Simulation summary

compound & space group & case & method & remark & surface energy [J/m2] & expt. \\
\hline
WMo2 & Cmmm & (010) surface plane, d_slab = 6.6 Å & PET-OMAD-S (machine-learned potential) & - & 3.3 & - \\
AgAl5 & C2/m & (100) surface plane, d_slab = 21.0 Å & optB86b-vdW & doubtful: it includes the strain energy of another functional's geometry & 1.0 & - \\
orthorhombic NiGe & Pnma & (001) surface, 8.6 Å film & optB88-vdW & doubtful: it includes the strain energy of another functional's geometry & 1.5 & - \\
ordered Sr0.5Ca0.5TiO3 & I-42m & (100) surface plane, d_slab = 5.4 Å & PET-MAD-S 1.6 (machine-learned potential) & - & 1.0 & - \\
ilmenite NaSbO3 & R-3 & (10-11) surface, 18.0 Å film & PBE+D3(BJ) & doubtful: it includes the strain energy of another functional's geometry & 1.2 & - \\
columbite-type SnO2 & - & (100) surface plane, d_slab = 9.5 Å & DFT-PBE & doubtful: it includes the strain energy of another functional's geometry & 1.7 & - \\
wolframite-type ScTaO4 & - & (001) surface plane, d_slab = 5.1 Å & DFT (LDA) & doubtful: it includes the strain energy of another functional's geometry & 1.5 & - \\
ordered W0.5Mo0.5N & P3m1 & (11-20) surface plane, d_slab = 8.7 Å & PET-MAD-S 1.6 (machine-learned potential) & - & 1.4 & - \\
SrCaH4 & Pmc21 & (010) surface, 20.8 Å film & PET-MAD-S 1.6 (machine-learned potential) & - & 0.7 & - \\
CuZn3 & P6_3/mmc & (0001) surface plane, d_slab = 8.6 Å & PET-OMAD-S (machine-learned potential) & - & 1.0 & - \\
Ga2AlSb3 & P3m1 & (11-20) surface plane, d_slab = 8.8 Å & PET-MAD-S 1.6 (machine-learned potential) & - & 0.6 & - \\
rutile CrO2 & - & (100) surface plane, d_slab = 6.6 Å & PET-OMat-S (machine-learned potential) & - & 1.2 & - \\
TaWO4 & Cmmm & (010) surface, 14.1 Å film & DFT (LDA) & doubtful: it includes the strain energy of another functional's geometry & 1.6 & - \\
Na2O & Fm-3m & (111) surface, 16.0 Å film & DFT-PBE & - & 0.4 & - \\
CdO & F-43m & (110) surface plane, d_slab = 7.2 Å & MACE-MPA-0 (machine-learned potential) & - & 0.7 & CdO (Fm-3m): mean surface energy = 0.5 J/m² (rough surface enthalpy from heat of dissolution of powder, heat of solution calorimetry) \\
InBNSb & P3m1 & (11-20) surface, 5.4 Å film & PET-OMAD-S (machine-learned potential) & - & 0.5 & - \\
NiCuAl & F-43m & (110) surface plane, d_slab = 7.9 Å & DFT (LDA) & doubtful: it includes the strain energy of another functional's geometry & 1.6 & - \\
GaAlNP & P3m1 & (11-20) surface plane, d_slab = 8.7 Å & DFT-PBEsol & - & 0.5 & - \\
rock-salt ZnO & Fm-3m & (001) surface plane, d_slab = 6.4 Å & MS2 & doubtful: it includes the strain energy of another functional's geometry & 0.8 & - \\
rutile HfO2 & - & (110) surface plane, d_slab = 10.4 Å & r²SCAN+rVV10 & - & 1.6 & - \\
Ti2ZrCN2 & I4mm & (110) surface plane, d_slab = 8.7 Å & DFT (LDA) & doubtful: it includes the strain energy of another functional's geometry & 1.7 & - \\
Al2CS & R3m & (11-20) surface plane, d_slab = 10.4 Å & PET-MAD-S 1.6 (machine-learned potential) & - & 1.3 & - \\
ZrSiO4 & I41/amd & (110) surface, 9.4 Å film & DFT-PBE & doubtful: it includes the strain energy of another functional's geometry & 1.1 & - \\
Mn2FeGe & Ama2 & (100) surface, 8.3 Å film & rVV10 & doubtful: it includes the strain energy of another functional's geometry & 2.0 & - \\